First-principles data

At the r2SCAN on HSE06 geometries level, Cl on O's site next to Mg on Ga's site in β-Ga2O3 (space group C2/m) (charge +1, spin 1/2, on the O site with 3 Ga at a mean 1.91 Å and the Ga site with 6 O at a mean 2.00 Å, about C1 symmetry, nucleus: Ga with 4 O at 1.81 to 1.92 Å, 1.92 Å from the atom with the most spin) shows a C$_Q$(⁶⁹Ga) of 26.1 MHz and a N↑ − N↓ in the atom's Voronoi cell of -0.006 electrons.
According to PBEsol on HSE06 geometries, the complex formed by Fe incorporated on the Ga sublattice and P incorporated on the N sublattice ($\mathrm{Fe_{Ga}}$–$\mathrm{P_{N}}$) in wurtzite GaN (space group P6$_3$mc) (charge 0, spin 5/2, about C3v symmetry, nucleus: Ga with 4 N at 1.94 to 1.96 Å, 4.8 Å from the atom with the most spin) has a C$_Q$(⁶⁹Ga) of 3.92 MHz and a N↑ − N↓ in the atom's Voronoi cell of 0.005 electrons.
At the PBEsol on HSE06 geometries level, the complex formed by Li incorporated on the Zn sublattice and F at an interstitial site ($\mathrm{Li_{Zn}}$–$\mathrm{F_{i}}$) in InGaZnO$_4$ (space group P2/m) (Ga and Zn ordered in rows, charge -1, spin 1/2, about C1 symmetry, nucleus: Ga with 1 F at 1.87 Å and 5 O at 1.90 to 2.14 Å, 2.14 Å from the atom with the most spin) shows a C$_Q$(⁶⁹Ga) of -23.5 MHz and a N↑ − N↓ in the atom's Voronoi cell of -0.002 electrons.